DFT results

When LaSnTe$_3$ (space group C2/m) is calculated with r²SCAN+rVV10, the avg. Bader vol. (La) is 23.6 Å3, the avg. Bader vol. (Sn) is 28.6 Å3 and the avg. Bader vol. (Te) is 41.8 Å3.
When CrCuH$_{12}$N$_4$O$_4$ (space group C2/c) is calculated with r²SCAN+rVV10 shifted to the HSE06 gap, the refractive index extrapolated to infinite wavelength is 1.82, the high-frequency dielectric constant is 3.30, the real refractive index (589 nm) is 1.87, the optical anisotropy Δn in the long-wavelength limit is 0.047, the birefringence value (Δn) at λ = 589 nm is 0.062 and the Abbe number is 20.
When C$_2$H$_2$K$_2$N$_8$O$_5$ (space group Pnna) is calculated with r²SCAN+rVV10, the mass per unit volume is 2.19 g/cm³.
When AuHfIrSc (space group P4mm) is calculated with DFT (r2SCAN), the real part of the relative permittivity at 633 nm is -5.1 and the Im(ε) at 633 nm is 9.7.